* a-InGaZnO4 at a low density of 5.53 g/cm³, In atom (bonded to 4 O and 1 H; to 4 O without the defect; 1.93 Å from the defect) at an O vacancy holding one H (charge +1; as H on metal; the missing O was bonded to 2 In and 1 Zn; nearest metals In at 1.9 Å, In at 2.0 Å, In at 3.2 Å, Zn at 3.4 Å and In at 3.4 Å): DFT-r2SCAN (remark: not checked against measurements; a learned potential made the glass; includes a lasting rearrangement of the glass; without the cell's charged background, about 0.2 eV higher per unit of positive charge; with the core hole its sign may differ) initial-state chemical shift of the In 1s binding energy from its mean in the defect-free film 0.76 eV, defect-induced initial-state shift in the In 1s binding energy of the same atom 0.05 eV
* α-cristobalite SiO2(101) with 4.9 Q3 silanols per nm², etch step (*O)3SiF + H2O(g) → (*O)2SiF(OH) + *OH (H2O breaking the Si-O back bond), surface area of 1.63 nm² per cell: ωB97M-V//r2SCAN+rVV10 (remark: r2SCAN+rVV10 missed its lab check on barriers; a higher saddle may lie on the way) energy barrier from the adsorbed state 1.77 eV, relative energy of the transition state, with the separated reactants as zero 1.14 eV, barrier height for the reverse reaction 0.69 eV
* R-type WS2/MoS2 heterobilayer (WS2 on top) with AbA CaC stacking, site order bottom to top, uppercase = anion, coherently strained layers, symmetric double-gate doping, Tel = 300 K, fixed ions: r2SCAN+rVV10 (remark: not checked against measurements; rough if the carriers fill a light pocket) Fermi level position with respect to the VBM for 3×10¹³ holes/cm² -72 meV, Fermi level position with respect to the VBM for 1×10¹³ holes/cm² -11 meV, Fermi level position with respect to the VBM for 0.3×10¹³ holes/cm² 30 meV, EF − EC at n = 0.3×10¹³ cm⁻² -26 meV, EF − EC at n = 1×10¹³ cm⁻² 15 meV, EF − EC at n = 3×10¹³ cm⁻² 58 meV
* gaseous 1-C4H8, name: 1-butene: r2SCAN-D4//ωB97X-D3(BJ) adiabatic ionisation potential (AIP) 9.13 eV
* amorphous ternary oxide containing gallium and zinc in a mole ratio of 1 to 5, Ga atom (neighbours O at 1.82, 1.83 and 1.86 Å; H at 1.62 Å; nearest metal Zn at 3.09 Å; 1.39 Å from the defect) at an O vacancy holding two H (charge +2; as one H on metal and a hydroxyl; the missing O was bonded to 2 Ga and 1 Zn; nearest metals Ga at 1.4 Å, Zn at 1.9 Å, Ga at 2.3 Å, Zn at 3.6 Å and Zn at 3.6 Å): HSE06 on r2SCAN geometries (remark: such values missed their lab check; a learned potential made the glass; includes a lasting rearrangement of the glass) C_Q(⁷¹Ga) 7.7 MHz, EFG tensor asymmetry 0.07
* free-standing wz-GaN(10-10) (bulk space group P6_3mc, thickness of 7 cation layers), adsorbate-free: r2SCAN+rVV10 (remark: not checked against measurements; the k-mesh can miss a band edge) electron affinity from the bulk CBM, averaged over both surfaces 3.76 eV
* gas-phase dissociation HfCp2⁻ → HfCp⁻ + Cp: ωB97M-V//ωB97X-D3(BJ) (remark: not checked against measurements; more diffuse functions might bind the anion more) 0 K dissociation energy 4.37 eV
* Ti2N [No. 136], Ag-on-Ti substitution (Ag_{Ti}): DFT-r2SCAN (remark: not checked against measurements) solution energy of Ag relative to bulk Ag and bulk Ti 4.25 eV
* Mo(110)-(2×1) with 0.5 ML of O in threefold hollow sites, surface Mo atom (bonded to 2 O and 10 Mo, and to Ru of the adsorbate; 1.1 Å below the adsorbate-free surface's top heavy atom) beside intact adsorbed (benzene)(1,3-cyclohexadiene)ruthenium, surface coverage 0.89 nm⁻²: r2SCAN+rVV10 (remark: partly dissociated, with a bond stretched by over 18%; at best metastable, as a reacted form is lower) min. Mo-O bond distance 2.03 Å, maximum bond distance r_max(Mo–O) 2.10 Å, smallest bonded Mo–Mo distance 2.57 Å, d_max(Mo–Mo) 3.14 Å, Mo–Ru bond length to the adsorbate 2.72 Å
* NiSi [No. 62], S-on-Si substitution (S_{Si}): DFT-r2SCAN point-defect relaxation volume from a 192-site supercell calculation 2.2 Å³, nearest defect atom–Ni distance 2.19 Å, S defect-atom offset from the site center, Δr 0.08 Å, net atomic charge of the S defect atom from Bader analysis -0.65 e
* the gas-phase dissociative electron attachment e⁻ + Si2H5(NiPr2) → SiH3SiH2NCH(CH3)2 + iPr⁻, parent molecule: (diisopropylamino)disilane: PBE0-D3(BJ)//ωB97X-D3(BJ) (remark: not checked against measurements) reaction threshold energy from thermochemistry at 0 K 3.65 eV
* gas-phase dissociation NEtMe → MeN=CH2 + CH3, parent molecule: ethylmethylaminyl radical: r2SCAN-D4//ωB97X-D3(BJ) (remark: not checked against measurements) bond dissociation energy at 0 K 1.06 eV